Calculated properties

We ran r2SCAN+rVV10 on the etch step (*NH)(*O)2SiF + HF(g) + NH3(g) → (*O)2SiF2···*NH2 + NH3(g) (HF adding across the Si-N back bond, with NH3 as the proton's relay; NH in place of one of the site's O neighbours) on α-cristobalite SiO$_2$(101) with 4.9 ≡Si-OH per nm² (one OH per surface Si bearing it) (in-plane supercell area: 1.63 nm2) (remark: a proton is already shared or passed in the adsorbed state) and found that its ΔZPE of co-adsorption of both reactants, pre-reaction is 0.22 eV.